[r²SCAN+rVV10] freestanding (001)-oriented HfO2 thin film 6 cation layers thick, cut from the ferroelectric orthorhombic Pca2_1 phase, P ∥ c, 1×2 supercell of area 52 Å², 2 OH⁻/H⁺ adsorbate pairs on the +/− polar faces, 1 Ca on Hf sites plus 1 V_O, dopants in the first cation layer at the + face (remark: this method missed its lab check): segregation energy from the film's middle (negative if favorable) = -0.560 eV per Ca